DFT results

Formula; Case; Functional; Remark; Energy barrier measured from the isolated adsorbed reactants [eV]
reaction Rh(EtCp)(cod)* + O* → Rh(EtCp)* + cyclo[CH(O)CH2CH2CHCHCH2CH2CH]* on Rh(211) precovered with 7.9 O per nm²; 1.78 nm² cell, cod: 1,5-cyclooctadiene; r²SCAN+rVV10//rev-vdW-DF2; "the same calculation in rev-vdW-DF2 missed its lab check on clean surfaces' barriers; the layer rearranges into a higher form than its reference, and a lower one may exist; the barrier may be too high, as the path starts above the reactants' lowest state; only an estimate, as no saddle converged; the slab's lower magnetic state isn't used"; 2.51